DFT results

| formula | space group | system | method | result |
|---|---|---|---|---|
| KNaBa₂Br₆ | R3, rhombohedral | ε_biax = +0.75% in the (0001) plane | optPBE-vdW | strain energy 0.268 meV per atom; avg. in-plane stress (+ = tension) 0.151 GPa |
| CoPbF₆ | R-3, rhombohedral | - | DFT (PBEsol) | aggregate shear-wave velocity VS 1.792 km s⁻¹; Debye temperature from elastic constants 232.2 K |